DFT results

B3LYP-D4/C-PCM with no outer waters run on aqueous [Ni(C3H2O4)(OH)(H2O)3]⁻, octahedral, triplet, ligand bound by 2 carboxyl O; ligand, in any protonation state: malonate finished: d_min(Ni–O_carboxyl) = 2.032 Å, d_max(Ni–O_carboxyl) = 2.040 Å, Ni–O(hydroxide) bond distance = 2.017 Å, d_min(Ni–OH2) = 2.142 Å, d_max(Ni–OH2) = 2.213 Å
B3LYP-D4/C-PCM with no outer waters run on [Ni(C3H2O4)2(H2O)2]2- (solvent: water), octahedral, triplet, ligand bound by 4 carboxyl O; ligand, in any protonation state: malonate finished: d_min(Ni–O_carboxyl) = 2.040 Å, d_max(Ni–O_carboxyl) = 2.045 Å, d_min(Ni–OH2) = 2.160 Å, d_max(Ni–OH2) = 2.166 Å